Calculated properties

We ran DFT-HSE06 on N on O's site with added H near the interface of amorphous HfO2 on amorphous In3GaZn2O8 (6.4 Å into the amorphous In3GaZn2O8 from interface 1) (remark: one site in one model; a metastable level; the glass itself may hold the carrier; the passivant doesn't stay bonded at the defect; includes a wider rearrangement of the stack; its depth differs with its charge; this method missed its lab check) and found that its thermodynamic transition level ε(+5/+4) relative to the valence band maximum of amorphous In3GaZn2O8 is 0.49 eV and its thermodynamic transition level ε(+3/+2) relative to the valence band maximum of amorphous In3GaZn2O8 is 2.00 eV.

When O interstitial near the amorphous Al2O3/amorphous In3GaZn2O8 interface (1.4 Å inside amorphous Al2O3 from interface 2, 1×Al + 2×O bonding in charge state +2, 3×Al + 1×In in charge state -2) is calculated with DFT-r2SCAN (remark: one site in one model; the glass itself may hold the carrier; includes a wider rearrangement of the stack; the same calculation in HSE06 missed its lab check), the thermodynamic transition level ε(0/-2) relative to the valence band maximum of amorphous In3GaZn2O8 is 0.55 eV.